Simulation summary

product complex of the vapor-phase ligand redistribution Ga(C2H5)3 + AlCl3 → Ga(C2H5)2Cl + Al(C2H5)Cl2, calculated as a singlet
functional: ωB97X-D3(BJ)
interatomic distance R(Ga-C) for the bond cleaved during the reaction: 4.75 Å
gallium-carbon bond order from Mayer analysis for the bond that the reaction breaks: 0.00
interatomic distance R(Al-Cl) for the bond cleaved during the reaction: 2.25 Å
aluminum-chlorine bond order from Mayer analysis for the bond that the reaction breaks: 0.73
d(Ga–Cl) for the bond formed by the reaction: 2.40 Å
Ga–Cl Mayer BO (bond made in the reaction): 0.46

saddle point for the gas-phase Ga(CH3)3 + SiH2Cl2 → GaH(CH3)2 + SiHCl2CH3 ligand-exchange reaction, on the singlet surface
functional: ωB97X-D3(BJ)
Ga···C separation in the bond undergoing cleavage: 2.15 Å
Mayer bond order of the breaking Ga–C bond: 0.54
Si···H separation in the bond undergoing cleavage: 1.59 Å
Mayer bond order of the breaking Si–H bond: 0.56
length of the developing gallium–hydrogen bond: 1.73 Å
Mayer bond order (MBO) of the Ga–H bond being formed: 0.34

gaseous GaMe(Me-amd), name: (N,N'-dimethylacetamidinato)(methyl)gallium
functional: ωB97X-D3(BJ)
Ga–C distance (center to ligand): 1.994 Å
Ga–N distance (center to ligand): 2.036 Å
C–Ga–N interatomic angle: 113 deg
θ_N-Ga-N: 65 deg

gaseous GaMeEt⁻, singlet, anion of: ethyl(methyl)gallium
functional: ωB97X-D3(BJ)
Ga–C distance (center to ligand): 2.092 Å
θ_C-Ga-C: 95 deg

gaseous GaMe3(PMe3), name: trimethyl(trimethylphosphine)gallium
functional: ωB97X-D3(BJ)
Ga–C distance (center to ligand): 2.000 Å
distance between the gallium and phosphorus atoms: 2.449 Å
θ_C-Ga-C: 117 deg
C–Ga–P interatomic angle: 100 deg

gaseous GaMe2(AsH3)⁻, singlet, anion of: (arsine)dimethylgallium
functional: ωB97X-D3(BJ)
Ga–C distance (center to ligand): 2.085 Å
distance between the gallium and arsenic atoms: 2.802 Å
As–Ga–C interatomic angle: 100 deg
θ_C-Ga-C: 98 deg

gaseous GaMe(OAc), name: (acetato)(methyl)gallium
functional: ωB97X-D3(BJ)
Ga–C distance (center to ligand): 1.989 Å
Ga–O distance (center to ligand): 2.052 Å
C–Ga–O interatomic angle: 109 deg
θ_O-Ga-O: 64 deg

gaseous GaMe2(iBu), name: isobutyldimethylgallium
functional: ωB97X-D3(BJ)
Ga–C distance (center to ligand): 1.976 Å
min ∠C-Ga-C: 118 deg
largest C–Ga–C bond angle: 121 deg

gaseous GaMe2Br, name: bromodimethylgallium
functional: ωB97X-D3(BJ)
Ga–C distance (center to ligand): 1.953 Å
distance between the gallium and bromine atoms: 2.310 Å
Br–Ga–C interatomic angle: 114 deg
θ_C-Ga-C: 133 deg

gaseous Ga(tBu)3
functional: PBE0-D3(BJ)
Ga-C bond length (central atom to ligand): 2.016 Å
IAO partial charge of the central Ga atom: 0.76 e
QTAIM charge on the central Ga: 1.24 e

gaseous GaMe(OH)2⁺, doublet, cation of: dihydroxo(methyl)gallium
functional: ωB97X-D3(BJ)
distance between the gallium and carbon atoms: 2.283 Å
Ga–O distance (center to ligand): 1.727 Å
C-Ga-O bond angle (min.): 98 deg
largest ∠C–Ga–O: 99 deg
θ_O-Ga-O: 163 deg

gaseous Ga(iPr)2⁻, singlet, anion of: diisopropylgallium
functional: ωB97X-D3(BJ)
Ga–C distance (center to ligand): 2.111 Å
θ_C-Ga-C: 98 deg

gaseous Ga(vinyl)3⁻, doublet, anion of: trivinylgallium
functional: ωB97X-D3(BJ)
Ga–C distance (center to ligand): 1.991 Å
θ_C-Ga-C: 114 deg

gaseous GaMeI2⁺, doublet, cation of: diiodo(methyl)gallium
functional: ωB97X-D3(BJ)
distance between the gallium and carbon atoms: 1.923 Å
Ga–I distance (center to ligand): 2.499 Å
C-Ga-I bond angle (min.): 139 deg
largest ∠C–Ga–I: 140 deg
θ_I-Ga-I: 80 deg

the product complex of the gas-phase ligand exchange Ga(CH3)3 + Zn(C2H5)2 → Ga(C2H5)(CH3)2 + Zn(C2H5)(CH3), singlet
functional: ωB97X-D3(BJ)
interatomic distance R(Ga-C) for the bond cleaved during the reaction: 2.59 Å
gallium-carbon bond order from Mayer analysis for the bond that the reaction breaks: 0.14
interatomic distance R(Zn-C) for the bond cleaved during the reaction: 2.91 Å
zinc-carbon bond order from Mayer analysis for the bond that the reaction breaks: 0.06
d(Ga–C) for the bond formed by the reaction: 2.00 Å
Ga–C Mayer BO (bond made in the reaction): 0.93

gaseous GaMe(OMe)⁻, singlet, anion of: methoxo(methyl)gallium
functional: ωB97X-D3(BJ)
Ga–C distance (center to ligand): 2.080 Å
distance between the gallium and oxygen atoms: 1.918 Å
C–Ga–O interatomic angle: 94 deg

gaseous Ga(iPr)3⁻, doublet, anion of: triisopropylgallium
functional: ωB97X-D3(BJ)
Ga–C distance (center to ligand): 2.054 Å
min ∠C-Ga-C: 108 deg
largest C–Ga–C bond angle: 112 deg

gaseous GaMe2(StBu)⁻, doublet, anion of: (tert-butanethiolato)dimethylgallium
functional: ωB97X-D3(BJ)
Ga–C distance (center to ligand): 2.033 Å
distance between the gallium and sulfur atoms: 2.346 Å
θ_C-Ga-C: 111 deg
C-Ga-S bond angle (min.): 102 deg
largest ∠C–Ga–S: 110 deg

gaseous GaMe2(NHMe)⁺, doublet, cation of: dimethyl(methylamido)gallium
functional: ωB97X-D3(BJ)
Ga–C distance (center to ligand): 1.927 Å
distance between the gallium and nitrogen atoms: 2.073 Å
θ_C-Ga-C: 149 deg
C-Ga-N bond angle (min.): 105 deg
largest ∠C–Ga–N: 106 deg

gaseous GaMe(NMe2)⁺, singlet, cation of: (dimethylamido)(methyl)gallium
functional: ωB97X-D3(BJ)
Ga–C distance (center to ligand): 1.904 Å
distance between the gallium and nitrogen atoms: 1.749 Å
C–Ga–N interatomic angle: 180 deg

the gas-phase ligand exchange Ga(CH3)3 + Zn(C2H5)2 → Ga(C2H5)(CH3)2 + Zn(C2H5)(CH3)
functional: ωB97X-D3(BJ)
reacting Ga-C bond length in reactant 1: 1.97 Å
Mayer bond order in reactant 1 of the Ga–C bond involved in the reaction: 1.03
Hirshfeld stockholder charge of the first reactant's gallium atom: 0.52 e
reacting Zn-C bond distance in reactant 2: 1.96 Å
Mayer bond index for the Zn-C bond that reacts in the second reactant: 0.97
Hirshfeld charge of the zinc atom in the second reactant: 0.48 e

gas-phase proton-transfer reaction Ga(CH3)3 + N2H4 → Ga(NH2NH)(CH3)2 + CH4
functional: ωB97X-D3(BJ)
reacting Ga-C bond length in reactant 1: 1.97 Å
Mayer bond order in reactant 1 of the Ga–C bond involved in the reaction: 1.03
Hirshfeld stockholder charge of the first reactant's gallium atom: 0.52 e
reacting H-N bond distance in reactant 2: 1.02 Å
Mayer bond index for the H-N bond that reacts in the second reactant: 0.99

gaseous GaMe(SH)⁺, singlet, cation of: methyl(sulfanyl)gallium
functional: ωB97X-D3(BJ)
distance between the gallium and carbon atoms: 1.908 Å
distance between the gallium and sulfur atoms: 2.114 Å
C–Ga–S interatomic angle: 178 deg

gaseous GaMe2(SiCl3)
functional: PBE0-D3(BJ)
Ga-C bond length (central atom to ligand): 1.951 Å
Ga-Si bond length (central atom to ligand): 2.420 Å
IAO partial charge of the central Ga atom: 0.69 e
QTAIM charge on the central Ga: 1.12 e